According to DFT (PBE), Sn$_8$AuPd (C222) has a longest distance from Au to its first shell of neighbours of 2.942 Å. At the DFT (PBE) level, AuKS$_5$ (Ibam) shows a longest distance from Au to its first shell of neighbours of 2.320 Å. According to DFT (PBE), In$_4$Au (Ccce) (under biaxial strain of -0.75% in the (001) plane) has a longest distance from Au to its first shell of neighbours of 2.899 Å and a strain normal to the (001) plane of 0.601 %. According to r2SCAN meta-GGA, LaAu (Cmcm) has a longest distance from Au to its first shell of neighbours of 3.246 Å. At the DFT (PBE) level, Au$_4$Zr (Pnma) shows a longest distance from Au to its first shell of neighbours of 3.026 Å. According to DFT (PBEsol), PdAu7 (Cmmm) has a longest distance from Au to its first shell of neighbours of 2.937 Å. At the DFT (PBE) level, ε-Sn$_2$Au (under biaxial strain of -1.5% in the (001) plane) shows a longest distance from Au to its first shell of neighbours of 2.856 Å and a strain normal to the (001) plane of 1.914 %. At the DFT (PBE) level, Sn$_2$CuAu (Pnnm) (under biaxial strain of +1.5% in the (100) plane) shows a longest distance from Au to its first shell of neighbours of 2.895 Å and a strain normal to the (100) plane of -0.915 %. At the DFT (PBEsol) level, AuAg2Sn (Pmm2) (-0.8% biaxial strain in the (010) plane) shows a longest distance from Au to its first shell of neighbours of 3.043 Å and a strain normal to the (010) plane of 0.835 %. At the r2SCAN meta-GGA level, Sn$_2$Au$_3$Pd$_3$ (Pmm2) shows a longest distance from Au to its first shell of neighbours of 3.056 Å. According to DFT-LDA, In$_3$Ag$_2$Au (Amm2) (-2% uniaxial deformation along [100]) has a longest distance from Au to its first shell of neighbours of 3.317 Å and a mean transverse strain of 1.107 %. At the DFT (PBE) level, AuLiO (Fddd) (at p = 15 GPa) shows a longest distance from Au to its first shell of neighbours of 2.079 Å and a change in volume of -14.60 %. According to DFT (PBEsol), Sn$_4$Cu$_2$AuCo (P2/m) (under biaxial strain of -3% in the (001) plane) has a longest distance from Au to its first shell of neighbours of 2.775 Å and a strain normal to the (001) plane of 3.662 %. According to DFT (PBE), GaIn$_3$Ag$_3$Au (Amm2) (under biaxial strain of -2% in the (010) plane) has a longest distance from Au to its first shell of neighbours of 3.244 Å and a strain normal to the (010) plane of 3.442 %. According to DFT (PBEsol), Sn$_8$CuAu (C222) has a longest distance from Au to its first shell of neighbours of 2.895 Å.